First-principles data

isolated neutral He–Ca atom pair, lowest potential curve found, separated-atom asymptote set to zero | scalar-relativistic Hartree-Fock (remark: not checked against measurements) | two-body interaction energy at 0.05 Å separation: 8190.0 eV | two-body interaction energy at 0.07 Å separation: 5231.4 eV | two-body interaction energy at 0.1 Å separation: 3123.5 eV | two-body interaction energy at 0.125 Å separation: 2212.5 eV | two-body interaction energy at 0.15 Å separation: 1652.0 eV | two-body interaction energy at 0.2 Å separation: 1022.2 eV
isolated neutral B–Mg atom pair, lowest potential curve found, separated-atom asymptote set to zero | scalar-relativistic Hartree-Fock (remark: not checked against measurements) | two-body interaction energy at 0.7 Å separation: 70.65 eV | two-body interaction energy at 0.8 Å separation: 46.48 eV | two-body interaction energy at 0.9 Å separation: 32.36 eV | two-body interaction energy at 1 Å separation: 23.45 eV | two-body interaction energy at 1.1 Å separation: 17.28 eV | two-body interaction energy at 1.2 Å separation: 12.68 eV
isolated neutral Rh–Bi atom pair, lowest potential curve found, separated-atom asymptote set to zero | scalar-relativistic r2SCAN (remark: not checked against measurements; lacks spin-orbit coupling, which matters here) | two-body interaction energy at 1.2 Å separation: 134.7 eV | two-body interaction energy at 1.3 Å separation: 87.39 eV | two-body interaction energy at 1.4 Å separation: 56.43 eV | two-body interaction energy at 1.5 Å separation: 35.75 eV | two-body interaction energy at 1.6 Å separation: 21.89 eV | two-body interaction energy at 1.8 Å separation: 6.810 eV
isolated neutral Nb–Xe atom pair, lowest potential curve found, separated-atom asymptote set to zero | scalar-relativistic PBE0 (remark: not checked against measurements) | two-body interaction energy at 1.4 Å separation: 62.17 eV | two-body interaction energy at 1.5 Å separation: 42.73 eV | two-body interaction energy at 1.6 Å separation: 29.46 eV | two-body interaction energy at 1.8 Å separation: 13.85 eV | two-body interaction energy at 2 Å separation: 6.229 eV | two-body interaction energy at 2.2 Å separation: 2.586 eV
isolated neutral Na–Co atom pair, lowest potential curve found, separated-atom asymptote set to zero | scalar-relativistic CCSD(T) (remark: not checked against measurements; less sure, as one determinant describes the pair poorly) | two-body interaction energy at 0.3 Å separation: 2450.4 eV
isolated neutral Tl–Pb atom pair, lowest potential curve found, separated-atom asymptote set to zero | scalar-relativistic CCSD(T) (remark: not checked against measurements) | two-body interaction energy at 0.9 Å separation: 681.8 eV | two-body interaction energy at 1 Å separation: 433.0 eV | two-body interaction energy at 1.1 Å separation: 278.5 eV
isolated neutral B–O atom pair, lowest potential curve found, separated-atom asymptote set to zero | scalar-relativistic MP2 (remark: not checked against measurements) | two-body interaction energy at 0.6 Å separation: 67.25 eV | two-body interaction energy at 0.7 Å separation: 30.40 eV | two-body interaction energy at 0.8 Å separation: 10.09 eV | two-body interaction energy at 0.9 Å separation: -0.672 eV | two-body interaction energy at 1 Å separation: -6.022 eV
isolated neutral He–Hg atom pair, lowest potential curve found, separated-atom asymptote set to zero | scalar-relativistic LDA (remark: not checked against measurements) | two-body interaction energy at 0.35 Å separation: 735.0 eV | two-body interaction energy at 0.4 Å separation: 519.8 eV | two-body interaction energy at 0.45 Å separation: 375.0 eV | two-body interaction energy at 0.5 Å separation: 275.5 eV | two-body interaction energy at 0.6 Å separation: 156.5 eV | two-body interaction energy at 0.7 Å separation: 94.00 eV
isolated neutral Rh–Hg atom pair, lowest potential curve found, separated-atom asymptote set to zero | scalar-relativistic LDA (remark: not checked against measurements) | two-body interaction energy at 2.6 Å separation: -1.357 eV
isolated neutral Sr–Cd atom pair, lowest potential curve found, separated-atom asymptote set to zero | scalar-relativistic r2SCAN (remark: not checked against measurements) | two-body interaction energy at 1.3 Å separation: 62.62 eV | two-body interaction energy at 1.4 Å separation: 43.23 eV | two-body interaction energy at 1.5 Å separation: 30.27 eV | two-body interaction energy at 1.6 Å separation: 21.51 eV | two-body interaction energy at 1.8 Å separation: 11.41 eV | two-body interaction energy at 2 Å separation: 6.374 eV
isolated neutral Si–P atom pair, lowest potential curve found, separated-atom asymptote set to zero | scalar-relativistic Hartree-Fock (remark: not checked against measurements) | two-body interaction energy at 0.125 Å separation: 10679.6 eV | two-body interaction energy at 0.15 Å separation: 7842.8 eV | two-body interaction energy at 0.2 Å separation: 4574.5 eV | two-body interaction energy at 0.25 Å separation: 2875.8 eV | two-body interaction energy at 0.3 Å separation: 1930.6 eV | two-body interaction energy at 0.35 Å separation: 1376.4 eV
isolated neutral Ar–Zn atom pair, lowest potential curve found, separated-atom asymptote set to zero | scalar-relativistic LDA (remark: not checked against measurements) | two-body interaction energy at 0.5 Å separation: 1039.7 eV | two-body interaction energy at 0.6 Å separation: 561.6 eV | two-body interaction energy at 0.7 Å separation: 314.5 eV | two-body interaction energy at 0.8 Å separation: 188.7 eV | two-body interaction energy at 0.9 Å separation: 119.9 eV | two-body interaction energy at 1 Å separation: 78.84 eV
isolated neutral Al–Re atom pair, lowest potential curve found, separated-atom asymptote set to zero | scalar-relativistic ωB97M-V (remark: not checked against measurements; lacks spin-orbit coupling, which matters here) | two-body interaction energy at 0.9 Å separation: 179.0 eV | two-body interaction energy at 1 Å separation: 114.2 eV | two-body interaction energy at 1.1 Å separation: 73.28 eV | two-body interaction energy at 1.2 Å separation: 47.60 eV | two-body interaction energy at 1.3 Å separation: 31.27 eV | two-body interaction energy at 1.4 Å separation: 20.43 eV
isolated neutral Si–Cr atom pair, lowest potential curve found, separated-atom asymptote set to zero | scalar-relativistic r2SCAN (remark: not checked against measurements) | two-body interaction energy at 0.45 Å separation: 957.5 eV | two-body interaction energy at 0.5 Å separation: 710.7 eV | two-body interaction energy at 0.6 Å separation: 420.5 eV | two-body interaction energy at 0.7 Å separation: 267.1 eV | two-body interaction energy at 0.8 Å separation: 169.9 eV | two-body interaction energy at 0.9 Å separation: 103.8 eV
isolated neutral Li–Hf atom pair, lowest potential curve found, separated-atom asymptote set to zero | scalar-relativistic PBE0 (remark: not checked against measurements) | two-body interaction energy at 0.125 Å separation: 9116.6 eV | two-body interaction energy at 0.15 Å separation: 6517.4 eV | two-body interaction energy at 0.2 Å separation: 3608.3 eV | two-body interaction energy at 0.25 Å separation: 2180.0 eV | two-body interaction energy at 0.3 Å separation: 1415.5 eV | two-body interaction energy at 0.35 Å separation: 966.2 eV
isolated neutral Se–Ir atom pair, lowest potential curve found, separated-atom asymptote set to zero | scalar-relativistic r2SCAN (remark: not checked against measurements; lacks spin-orbit coupling, which matters here) | two-body interaction energy at 1.1 Å separation: 127.3 eV | two-body interaction energy at 1.2 Å separation: 77.88 eV | two-body interaction energy at 1.3 Å separation: 46.82 eV | two-body interaction energy at 1.4 Å separation: 27.21 eV | two-body interaction energy at 1.5 Å separation: 14.76 eV | two-body interaction energy at 1.6 Å separation: 6.888 eV